Calculated properties

HSE06 on r²SCAN geometries predicts that substitutional P on the C site at a pure-edge threading dislocation (b = a) in SiC (silicon carbide) (space group P6_3mc) (4H stacking, [0001] line with b = 1/3⟨11-20⟩, glide on (1-100), lowest-energy reconstruction found for the core, single defect per 10.1 Å length of dislocation) (remark: the same calculation in r2SCAN missed its lab check in Si; may not be converged with the cell's size; a better reconstructed core would probably bind less) has a binding energy to the dislocation (positive = attractive) at a Fermi level 0.97 eV above the VBM of 3.82 eV and a binding energy to the dislocation (positive = attractive) at a Fermi level 1.89 eV above the VBM of 4.30 eV.

dielectric-dependent r²SCAN hybrid on r²SCAN geometries gives interstitial H at the perfect 60° dislocation in Si (silicon) (space group Fd-3m) (Burgers vector 1/2⟨110⟩, line along ⟨110⟩, glide plane (111), core structure: glide set, with a 5/7 ring and its core atoms paired along the line, one defect per 15.4 Å of line) (remark: the same calculation in r2SCAN missed its lab check) a binding energy to the dislocation (positive = attractive) for a mid-gap Fermi level, charge state 0 at the core and +1 in the bulk of 0.88 eV.